DFT results

Calculations on Sn8Ge3Si (space group P-4) with r²SCAN yield a formation energy of 0.06 eV atom⁻¹.